According to PBEsol on HSE06 geometries, a Ga-for-Al substitution complexed with an Al monovacancy in sapphire (Al2O3) (charge -2, spin 1/2, about C1 symmetry, nucleus: Al with 6 O at 1.90 to 1.94 Å, part of the defect, 3.79 Å from the atom with the most spin) has a quadrupole coupling eQVzz/h of ²⁷Al of 3.84 MHz and a net spin on the atom (in its Voronoi cell) of 0.000 electrons.
At the hybrid DFT (HSE06) level, a W-for-Al substitution in AlN (charge 0, spin 3/2, about Cs symmetry, nucleus: Al with 4 N at 1.88 to 1.90 Å, 3.2 Å from the atom with the most spin) (remark: the ground state is unsure) shows a quadrupole coupling eQVzz/h of ²⁷Al of -0.88 MHz, a field-gradient asymmetry η of 0.53, a net spin on the atom (in its Voronoi cell) of 0.010 electrons, a net s spin on the atom (in its PAW sphere) of 0.002 electrons, a net p spin on the atom (in its PAW sphere) of 0.002 electrons and a net d spin on the atom (in its PAW sphere) of 0.003 electrons.